First-principles data

According to HSE06+BSE, Sr2Li2AsPO8 (Amm2) has a binding energy E_b of the lowest-energy direct exciton of 1.499 eV, an E_opt (first bright exciton) of 4.542 eV and a refractive index at 589 nm including excitonic effects of 1.733.

According to PBEsol, C3Si2Zr (Imm2) (-1.5% uniaxial strain along [010]) (remark: without LO-TO splitting) has an ω_max(Γ) of 788 cm^-1.